First-principles data

[HSE] MgHgZn8Se6Te4 (C2): mean Mg-site bond distance (CN = 4) = 2.659 Å
[r²SCAN+rVV10] MgGeO₂ (Cm): mean Mg-site bond distance (CN = 4) = 2.006 Å
[r²SCAN] Mg₂Hg₄SeTe₅ (Cm): mean Mg-site bond distance (CN = 4) = 2.764 Å
[GGA-PBEsol] ZnMg₄SeTe₄ (Cm): mean Mg-site bond distance (CN = 4) = 2.744 Å
[r²SCAN] Mg5S3Se2 (Cm): mean Mg-site bond distance (CN = 4) = 2.498 Å
[r²SCAN] ZnMg₃Se₃Te (Pm): mean Mg-site bond distance (CN = 4) = 2.618 Å
[GGA-PBEsol] MgCs₂I₄ (P2₁/m): mean Mg-site bond distance (CN = 4) = 2.715 Å
[r²SCAN] Mg₂Hg₂S₃Te (Cm): mean Mg-site bond distance (CN = 4) = 2.561 Å